DFT results

Calculations on a free-standing (011) film of 8 cation layers cut from polar orthorhombic (Pca21) ZrO2 (polar axis c, with 3 NH3 taken up on each face per 38 Å² cell) with r2SCAN+rVV10 (remark: not checked against measurements; it may have no barrier to the lower form; only metastable) yield a cation Bader charge averaged over cation layer 1 (layer 1 at the positive polar face) of 2.62 e, a cation Bader charge averaged over cation layer 2 (layer 1 at the positive polar face) of 2.67 e, a cation Bader charge averaged over cation layer 3 (layer 1 at the positive polar face) of 2.67 e, a cation Bader charge averaged over cation layer 4 (layer 1 at the positive polar face) of 2.68 e, a cation Bader charge averaged over cation layer 5 (layer 1 at the positive polar face) of 2.68 e and a cation Bader charge averaged over cation layer 6 (layer 1 at the positive polar face) of 2.68 e.
With r2SCAN+rVV10, we obtain for a t-HfO<sub>2</sub> (110) slab in vacuum (P42/nmc, 12 cation layers) (pristine surface, indexed using lattice parameters 3.6, 3.6 and 5.2 Å) (remark: not checked against measurements; it may have no barrier to the lower form; only metastable) an average cation Bader charge in cation layer 1 from the surface (averaged over both surfaces) of 2.58 e, an average cation Bader charge in cation layer 2 from the surface (averaged over both surfaces) of 2.65 e, an average cation Bader charge in cation layer 3 from the surface (averaged over both surfaces) of 2.67 e, an average cation Bader charge in cation layer 4 from the surface (averaged over both surfaces) of 2.67 e, an average cation Bader charge in cation layer 5 from the surface (averaged over both surfaces) of 2.67 e and an average cation Bader charge in cation layer 6 from the surface (averaged over both surfaces) of 2.67 e.
With r2SCAN+rVV10, we obtain for an M-phase (P21/c) Hf<sub>0.5</sub>Zr<sub>0.5</sub>O<sub>2</sub> (-111) film with 5 layers of metal ions and vacuum on both sides (Hf/Zr in alternate layers, double-sided adsorption, 3 H<sub>2</sub>O per side, cell area 44 Å²) (remark: not checked against measurements) an average cation Bader charge in cation layer 1 from the surface (averaged over both surfaces) of 2.67 e, an average cation Bader charge in cation layer 2 from the surface (averaged over both surfaces) of 2.67 e and an average cation Bader charge in cation layer 3 from the surface (averaged over both surfaces) of 2.67 e.